Compound	Space group	Case	Theory	Remark	Result
Li–W pair (neutral atoms, isolated)	-	lowest-energy state found, zero impact parameter, as a function of c.m. collision energy	scalar-relativistic Hartree-Fock	not checked against measurements; lacks spin-orbit coupling, which matters here	distance of closest approach r$_{0}$ at E = 1 eV 2.056 Å; distance of closest approach r$_{0}$ at E = 3 eV 1.740 Å; distance of closest approach r$_{0}$ at E = 10 eV 1.350 Å; distance of closest approach r$_{0}$ at E = 30 eV 1.026 Å; distance of closest approach r$_{0}$ at E = 100 eV 0.751 Å
polar orthorhombic ZrO$_{2}$ (Pca2₁) with N on 3.12% of anion sites, charge-compensated by vacancies on 1.56% of O sites	-	fully relaxed (zero stress), Zr$_{32}$O$_{61}$N$_{2}$ supercell, single ferroelectric domain, Voigt axes 1 ∥ long lattice vector and 3 ∥ P counted from fluorite	DFT (r2SCAN)	not checked against measurements	piezoelectric strain constant d$_{33}$ -1.0 pm/V; piezoelectric strain constant d$_{31}$ -3.0 pm/V; piezoelectric strain constant d$_{32}$ -2.9 pm/V; piezoelectric strain constant d$_{15}$ -2.9 pm/V; piezoelectric strain constant d$_{24}$ 8.7 pm/V; effective piezoelectric coefficient d33,f of a clamped film along c -2.80 pm/V
low-density a-InGaZnO$_{4}$ (ρ = 5.53 g/cm³)	-	In atom (neighbours O at 2.07, 2.11, 2.13, 2.15 and 2.23 Å; nearest metal Ga at 3.20 Å; 2.54 Å from the defect) at an O vacancy (charge +1; the missing O was bonded to 3 In and 1 Ga; nearest metals Ga at 1.8 Å, In at 2.3 Å, In at 2.5 Å, In at 2.7 Å and Ga at 3.3 Å)	LAK on r²SCAN geometries	not checked against measurements; a learned potential made the glass; the isotropic part lacks core polarization; this form is never the stable one in HSE06	isotropic hyperfine constant A$_{iso}$ of ¹¹⁵In 27.0 MHz; ¹¹⁵In hyperfine interaction along the principal axis of weakest coupling 24.7 MHz; principal ¹¹⁵In hyperfine coupling constant of intermediate magnitude 25.1 MHz; largest-magnitude eigenvalue of the In-115 hyperfine matrix 31.3 MHz
N$_{2}$O/Si(100) adsorption system, bare p(2×2) substrate with buckled dimers	-	adsorbed without dissociation, 0.85/nm²	r²SCAN+rVV10	at best metastable, as a reacted form is lower in r2SCAN+rVV10	length of the shortest adsorbate-to-surface N-Si bond 1.80 Å; largest change in N–N bond distance upon adsorption 0.174 Å; maximum change in N–O bond length upon adsorption 0.042 Å
isolated GaN(11$\bar{2}$0) slab of 16 cation planes built from the P6_3mc wurtzite phase	-	pristine surface	r²SCAN+rVV10	not checked against measurements	interlayer spacing between cation layers 7 and 8 (numbered from the surface, averaged over both faces) 1.590 Å; interlayer spacing between cation layers 8 and 9 (numbered from the surface, averaged over both faces) 1.591 Å
gaseous RuCpEt(CO)2	-	name: dicarbonyl(cyclopentadienyl)(ethyl)ruthenium	ωB97M-V//ωB97X-D3(BJ)	not checked against measurements	first vertical ionization energy 8.13 eV; adiabatic IP 7.60 eV; EA_adiab 0.09 eV; vertical detachment energy of the anion 0.96 eV
a-In–Ga–Zn–O with cation ratio In:Ga:Zn = 1:3:2	-	O atom (bonded to 2 Ga and 1 Zn; 2.84 Å from the defect) at an O vacancy holding one H (charge +1; as H on metal; the missing O was bonded to 3 Ga; nearest metals Ga at 1.7 Å, Ga at 2.0 Å, Ga at 2.2 Å, Ga at 3.5 Å and Ga at 3.5 Å)	DFT (r2SCAN)	such values missed their lab check; a learned potential made the glass	C_Q (e²qQ/h) of ¹⁷O 5.05 MHz; η (EFG) 0.55
wurtzite AlN	P63mc	Si on N's site, net spin 3 μB at charge +2 and 2 μB at charge +1	HISS	the spin is unsure; such barriers missed their lab check, and real ones can be far lower	classical h⁺ capture barrier (CCD curve crossing, q$_{initial}$ = +1) 0.65 eV; non-radiative hole-capture barrier by Marcus theory, starting from charge state +1 0.51 eV
amorphous Si$_{3}$N$_{4}$ with 4.3 NH$_{2}$ and 4.3 NH per 100 Å² of surface	-	reaction N-H* + SiMe2(C2H4CF3)(NMe2) → N-SiMe2(C2H4CF3)* + HNMe2 (SiMe2(C2H4CF3)(NMe2) = (dimethylamino)dimethyl(3,3,3-trifluoropropyl)silane), 1.16 nm² supercell	HSE06-D3(BJ)//r²SCAN+rVV10	r2SCAN+rVV10 missed its lab check on barriers; its edge-sharing tetrahedra may be unusually reactive; one patch of a glass that a learned potential made; the slab has a lower form	activation energy from the adsorbed state 1.36 eV; E$_{TS}$ relative to the separated reactants 0.46 eV
SiGe (space group F-43m) doped with Sb to 1.5×10²¹ cm⁻³ (6.25% substitution of Si)	-	periodically doped ordered alloy, neutral impurities, r2SCAN cell parameters from before doping, excluding SOC	TASK on r²SCAN geometries	the same calculation in HSE06 missed its lab check; the sampled k-points may miss some valleys	Drude effective mass of the pure host with as many conduction electrons on a homogeneous positive background 0.380 m0; bare plasma frequency ω$_{p}$ of the dopant-free host with equally many electrons in jellium 2.31 eV
monoclinic HfO$_{2}$	No. 14	Mo interstitial, charge +3, spin 1/2, about C1 symmetry, nucleus: Mo with 7 O at 2.03 to 2.29 Å and 1 Hf at 2.50 Å, part of the defect and with the most spin	PBEsol on HSE06 geometries	transition-metal guests' couplings missed their lab check; the orbital term is left out, and may be large	isotropic ⁹⁵Mo hyperfine coupling a 24.3 MHz; axial ⁹⁵Mo hyperfine coupling b (A∥ = a + 2b) -25.1 MHz
wurtzite ZnO	No. 186	As on the Zn site, charge-state-specific ground-state geometry	DD-r²SCAN	not checked against measurements	trace of the relaxation volume tensor for q = +3, E$_{F}$ at the VBM 14.2 Å3; relaxation volume in charge state +3 with the Fermi level at the conduction band minimum 21.6 Å3; sensitivity of the defect formation energy to biaxial tensile strain in the (001) plane, charge state +3, electron chemical potential at the VBM -188 meV/%; rate of change of formation energy with axial tensile strain, stress applied along [100] only, charge +3, electron chemical potential at the valence band maximum -51 meV/%
layered hexagonal phase of AlN with an yttrium cation fraction of 16.7%, constrained to stay flat	-	Al$_{40}$Y$_{8}$N$_{48}$ SQS supercell, one configuration, coherent with wurtzite (0001) at 0% biaxial strain	DFT (r2SCAN)	not checked against measurements	lattice parameter a 3.228 Å; lattice parameter c 4.695 Å
gas-phase reaction Al(CH3)3 + cyclo[OSiH2OSiH2OSiH2] → Al(OSiH2OSiH2OSiH2CH3)(CH3)2	-	second reactant: a molecular model of a siloxane ring of three Si; surface modeled: silica	transition-state theory with Eckart tunneling on r²SCAN-D4//ωB97X-D3(BJ)	not checked against measurements	decadic logarithm of the reaction rate constant in cm³ per molecule per second at 100 °C in the high-pressure limit -17.9; decadic logarithm of the reaction rate constant in cm³ per molecule per second at 200 °C in the high-pressure limit -17.2; decadic logarithm of the reaction rate constant in cm³ per molecule per second at 300 °C in the high-pressure limit -16.8; decadic logarithm of the reaction rate constant in cm³ per molecule per second at 400 °C in the high-pressure limit -16.4
CO$_{2}$ adsorbate on the Si termination of hexagonal MoSi$_{2}$(10$\bar{1}$1)	-	-	r²SCAN+rVV10//rev-vdW-DF2	the same calculation in rev-vdW-DF2 missed its lab check on binding energies	Gibbs free energy change on adsorption (harmonic) at 200 °C and 10 Pa 0.51 eV; Gibbs free energy change on adsorption (harmonic) at 300 °C and 10 Pa 0.77 eV; Gibbs free energy change on adsorption (harmonic) at 400 °C and 10 Pa 1.02 eV
α-cristobalite SiO2(101) with 4.9 single silanols per nm²	-	etch step (*O)SiF3 + CH2F2(g) → *OCH2F + SiF4(g) (CH2F2 breaking the last Si-O back bond; once the site has reacted with 2 HF), 1.63 nm² cell	RPBE//r²SCAN+rVV10	r2SCAN+rVV10 missed its lab check on barriers	activation barrier relative to the adsorbed reactants 3.32 eV; TS energy relative to isolated reactants 3.35 eV; ΔE‡_rev (adsorbed products → TS) 3.27 eV
[HfCl(OH)(H$_{2}$O)$_{6}$]2+ cation in aqueous media	-	singlet complex with a dodecahedral structure	ωB97M-V/SMD//B3LYP-D4 with no outer waters	-	IAO charge on Hf 1.66 e; Cl ligand charge (IAO) -0.51 e; mean IAO charge of the aqua ligands 0.21 e; q$_{IAO}$(OH ligand) -0.42 e; most positive H atomic charge (IAO) 0.448 e
ZrO$_{2}$ (polar orthorhombic, Pca2_1) co-doped with Al on 6.25% and Ge on 3.12% of cation sites, with charge-compensating vacancies on 1.56% of the O sublattice	-	zero pressure, one Zr$_{29}$Al$_{2}$GeO$_{63}$ SQS	r²SCAN+rVV10	the polar phase is strongly distorted	mass per unit volume 5.858 g/cm^3; effective infrared-active mode frequency 264 cm⁻¹
orthorhombic GaHf	No. 57	r2SCAN-optimized geometry, lattice parameters a > b > c	r²SCAN + Boltzmann transport with a constant mean free path	not checked against measurements	three-axis average of the transverse orbital MR at a field-mean free path product of 100 T nm 2.7 %; three-axis average of the transverse orbital MR at a field-mean free path product of 1000 T nm 65 %; orbital Δρ/ρ (B ∥ I, three-axis average, Bℓ = 100 T nm) 1.2 %; orbital Δρ/ρ (B ∥ I, three-axis average, Bℓ = 1000 T nm) 19 %
amorphous oxide of Ga and Zn in the atomic ratio 2:1	-	Zn atom (neighbours O at 1.91, 1.95, 2.05 and 2.07 Å; nearest metal Ga at 3.08 Å; 4.02 Å from the defect) at interstitial H (charge 0; as H on metal; nearest metals Zn at 1.7 Å, Zn at 2.8 Å, Ga at 3.2 Å, Ga at 3.3 Å and Ga at 3.4 Å)	LAK on r²SCAN geometries	a learned potential made the glass; the isotropic part lacks core polarization; this form is never the stable one in HSE06	isotropic value of the ⁶⁷Zn hyperfine A tensor -0.6 MHz; principal ⁶⁷Zn hyperfine coupling constant of smallest magnitude -1.7 MHz; intermediate-magnitude ⁶⁷Zn A-tensor principal component 2.4 MHz; principal ⁶⁷Zn HFCC (largest in magnitude) -2.4 MHz
YRh2Si2	I4/mmm	r2SCAN structure	r²SCAN + Boltzmann transport with a constant mean free path	this method missed its lab check	weak-field ordinary Hall coefficient at 295 K with the magnetic field along the a axis 4.46 ×10⁻¹⁰ m³/C; normal Hall coefficient at 295 K in a weak magnetic field parallel to c (negative for n-type conduction) 2.53 ×10⁻¹⁰ m³/C; directional mean of the ordinary Hall coefficient for ω$_{cτ}$ ≪ 1 at 295 K (R$_{H}$ < 0 for electrons) 3.82 ×10⁻¹⁰ m³/C
amorphous MoO$_{3}$ slab with a surface OH density of 4.1 per nm², modeling the native oxide on molybdenum	-	tricarbonyl(1,3-cyclohexadiene)ruthenium adsorbed, 1.46 nm² supercell	r²SCAN+rVV10	not checked against measurements; an electron probably moves on adsorption; one patch of a glass that a learned potential made	energy change on adsorption of the intact molecule (negative if bound) -1.00 eV
Ir–CH$_{3}$C(O)CC(CH$_{3}$)O bond cleavage in Ir(CH$_{3}$C(O)CC(CH$_{3}$)O)(CO)$_{2}$*, yielding Ir(CO)$_{2}$* and CH$_{3}$C(O)CC(CH$_{3}$)O*, on Ir(111)	-	-	optB88-vdW//rev-vdW-DF2	this method puts whole depositions too far uphill	energy of reaction with all species adsorbed separately 0.09 eV
polar orthorhombic (Pca21) HfO2 with Sr on 3.12% of the cation sites and compensating vacancies on 1.56% of the O sites	-	clamped to the polar phase's (111) plane at +1% biaxial strain, in its own lowest orientation, one quasi-random Hf31SrO63 cell	DFT (LDA)	not checked against measurements	ΔE relative to the polar Pca2_1 film 0.0 meV per formula unit
H2 adsorbed on Ru(0001), with a full layer of H in fcc hollows	-	coverage 0.99 per nm², intact	r²SCAN+rVV10	-	deformation energy of the surface 0.00 eV; E$_{def}$(adsorbate) 0.00 eV; interaction term of the adsorption energy, with adsorbate and surface in their deformed geometries -0.04 eV; ΔE$_{c}$,nl on adsorption (nonlocal dispersion term) -0.04 eV; adsorption ΔZPE 0.02 eV; maximum adsorbate vibrational wavenumber (harmonic approximation) 4392 cm⁻¹
germanium dangling bond with two O back-bonds and one Ge back-bond near the GeO$_{2}$/Ge(001) interface (model no. 2)	-	1.1 Å into the amorphous GeO2 from interface 1, total charge 0, reaction: Ge• + H2O → Ge-OH + H	LC-ωPBE	one path at one site in one model; the released atom ends up bonded, not free; an end point may not be fully relaxed; may include a change elsewhere in the stack; the path dips below its start; not checked against measurements	energy of the initial state with respect to the neutral dangling bond plus free H$_{2}$O 0.13 eV
adsorbed CH$_{2}$CCH$_{2}$ on ε-TaN(10$\bar{1}$1) (N termination)	-	-	r²SCAN+rVV10//rev-vdW-DF2	the same calculation in rev-vdW-DF2 missed its lab check on binding energies	Gibbs free energy change on adsorption (harmonic) at 200 °C and 10 Pa -2.49 eV; Gibbs free energy change on adsorption (harmonic) at 300 °C and 10 Pa -2.20 eV; Gibbs free energy change on adsorption (harmonic) at 400 °C and 10 Pa -1.92 eV
the reaction Ru(acac)(CO)* → Ru(CO)* + acac* on Ru/Si-terminated CsCl-type RuSi(110)	-	acac: acetylacetonate	optB88-vdW//rev-vdW-DF2	this method puts whole depositions too far uphill	energy of reaction with all species adsorbed separately 0.91 eV
amorphous oxide of Ga and Zn in the atomic ratio 1:2	-	Zn atom (bonded to 5 O at 2.07 to 2.39 Å), defect-free, melt-quenched sample 1	DFT (r2SCAN)	such values missed their lab check; a learned potential made the glass	C_Q(⁶⁷Zn) 19.8 MHz; η (EFG) 0.08
MoO$_{2}$(acac)* on Mo(111)	-	acac: acetylacetonate	rev-vdW-DF2	-	shortest bond from adsorbate Mo to surface Mo 2.58 Å; d(C_ads–Mo_surf), shortest 2.28 Å; d(O_ads–Mo_surf), shortest 2.01 Å; longest C-C bond length in the adsorbate 1.52 Å; d$_{max}$(Mo-O) within the adsorbate 2.13 Å; d$_{max}$(C-O) within the adsorbate 1.43 Å
clean (0001) surface of cobalt	-	C atom (in C7H10Pt; bonded to 3 H and Pt) of reacted Pt(MeCp)Me3 (split into C7H10Pt (on Co) and 2 × CH3 (on Co)), surface concentration Γ = 1.19 nm⁻²	r²SCAN ΔSCF on r²SCAN+rVV10 geometries	not checked against measurements; other products may be lower	C 1s binding energy shift relative to C bonded to 3 H and Pt in gas-phase MeCpPtMe3, with the work function of the adsorbate-free surface added -1.15 eV; initial-state part of the C 1s shift (relative to C bonded to 3 H and Pt in gaseous Pt(MeCp)Me3, after adding the adsorbate-free surface's work function) 1.17 eV; final-state (screening) part of the C 1s shift (relative to C bonded to 3 H and Pt in gaseous Pt(MeCp)Me3, after adding the adsorbate-free surface's work function) -2.32 eV
free-standing monolayer 1H-MoS$_{2}$ with three empty S columns encircling one ring and one adsorbed Sb atom	-	-	HSE06+rVV10 on r²SCAN+rVV10 geometries	the same calculation in r2SCAN+rVV10 missed its lab check	binding energy at the most stable site, relative to the free atom (positive = bound) 4.56 eV; transition-state energy for penetration relative to the free atom -3.84 eV; ΔE$_{min}$ (ref. adatom on pristine sheet) -4.26 eV; energy of the penetration transition state referenced to the adatom on the pristine sheet -3.53 eV